Calculated properties

## Ni8Co4Fe (space group C2/m)
DFT (PBEsol) results
average DOS within approximately ±0.4 eV of the Fermi level: 1.140 states/eV per atom
spin polarization P close to the Fermi level: -62.22 %
largest local magnetic moment (spin contribution): 2.643 Bohr magnetons

## SnInSb (space group P3m1), (11-20)-oriented surface, 4.3 Å film
DFT (PBEsol) results
vacuum work function: 4.19 eV

## MgCa3S2O2 (space group Cmmm)
mBJ results
hole effective mass (harmonic mean over directions): 1.326 m_0

## Be2Hf (space group P6/mmm), (11-20) surface, 3.8 Å film
r2SCAN meta-GGA results
mean NN distance: 2.312 Å
separation of the film's two opposite outermost atomic planes: 2.064 Å
minimum atomic pair distance r_min: 2.212 Å

## GaBi3S3Te3 (space group Pm)
r2SCAN+rVV10 results
mean interatomic distance between tellurium and its 3 nearest neighbouring atoms: 2.976 Å

## germanium selenide (space group P6_3/mmc)
DFT (PBEsol) results
average DOS within approximately ±0.4 eV of the Fermi level: 0.236 states/eV per atom

## CoMg4 (space group I4/m), neutral magnesium self-interstitial (Mg(i)), 60-atom cell, Co-rich
SevenNet-l3i5 (machine-learned potential) results
E_form: 0.76 eV

## TaNb6Mo2 (space group C2/m), (001) surface, 9.2 Å film
DFT (PBEsol) results
average DOS within approximately ±0.2 eV of the Fermi level: 1.069 states/eV per atom

## GaRh2Hf (space group I4/mmm)
r2SCAN meta-GGA results
average DOS within approximately ±0.4 eV of the Fermi level: 0.271 states/eV per atom

## SnTeS4 (space group P2/m), free-standing 2D crystal, 1 layer
rVV10 results
energy of cleavage: 0.36 J/m^2

## W3Zr3C5 (space group Cm)
rev-vdW-DF2 results
average DOS within approximately ±0.4 eV of the Fermi level: 0.379 states/eV per atom

## Ni4PtFe2Mn (space group Amm2)
r2SCAN+rVV10 results
average DOS within approximately ±0.4 eV of the Fermi level: 0.576 states/eV per atom
spin polarization P close to the Fermi level: -52.89 %
largest local magnetic moment (spin contribution): 3.704 Bohr magnetons
energy of mixing ΔE_mix (reference states: Mn3PtNi4 and Fe3PtNi4, both in space group Cmmm): 12.17 meV/atom

## FeTaB (space group P31m), carbon substituting for boron (C(B)) (6-fold site), 1 in 9
DFT (PBEsol) results
lattice parameter a: 5.896 Å
c-axis lattice parameter: 3.177 Å
doped-site bond distance d_avg, averaged over the 6 nearest neighbours: 2.057 Å
ΔV/V (per-atom volumes): -0.401 %

## In2ScN3 (space group Immm), mercury substituting for indium (Hg(In)), 1 in 10
HSE06 hybrid DFT results
calculated largest spacing between adjacent energy levels near the Fermi level: 1.361 eV
calculated electronic gap between occupied and empty levels: 0.000 eV

## ScSbNi2O6 (space group R3), V substituting for Ni (site 2 of 2), 1 in 8
r2SCAN meta-GGA results
total spin magnetic moment of the cell: 1 Bohr magnetons

## Au2Ba (space group I4_1/amd)
HSE12 results
calculated VBM–CBM gap: 0.00 eV

## silica (space group I-42d), antimony substituting for silicon (Sb(Si)), 1 in 16
DFT (PBEsol) results
remark: doubtful
calculated largest spacing between adjacent energy levels near the Fermi level: 2.807 eV
measured: undoped SiO2 (phase not stated): band gap 9.0 eV (300 K)

## Zn4Cd4S5Te3 (space group P3m1), neutral missing tellurium atom (v(Te)) (next to 4 Zn), 48-atom cell
r2SCAN+D3(BJ) results
total spin magnetic moment of the cell: 0.000 Bohr magnetons
largest local magnetic moment (spin contribution): 0.000 Bohr magnetons

## Cu3Ag4Pt (space group Pmmm)
r2SCAN meta-GGA results
density ρ: 11.38 g/cm3
mean NN distance: 2.728 Å
lattice parameter a: 3.914 Å
b lattice parameter: 3.943 Å
c-axis lattice parameter: 7.729 Å
mean interatomic distance between silver and its 12 nearest neighbouring atoms: 2.763 Å

## InGaN2 (space group Pm), Zn substituting for In (site 2 of 3), 1 in 6
DFT-LDA results
remark: doubtful: it includes the strain energy of another functional's geometry
ΔE_sub: 1.01 eV

## Ca3Mg2Ga (space group Cmmm)
DFT (PBEsol) results
remark: without LO-TO splitting
maximum zone-center phonon frequency (no LO-TO splitting): 234 1/cm

## In7AuSr2 (space group P4mm), neutral boron interstitial (B(i)), 30-atom cell, from the pure elements
r2SCAN meta-GGA results
E_form: 2.89 eV

## CaRbCO3F (space group P-6m2)
GAM results
remark: doubtful
hole effective mass (harmonic mean over directions): 1.690 m_0

## In4Pd5Pt4 (space group P-1), lead substituting for indium (Pb(In)) (site 2 of 2), 1 in 8
r2SCAN meta-GGA results
lattice parameter a: 4.110 Å
b lattice parameter: 7.554 Å
c-axis lattice parameter: 7.518 Å
doped-site bond distance d_avg, averaged over the 12 nearest neighbours: 2.916 Å
ΔV/V (per-atom volumes): 1.103 %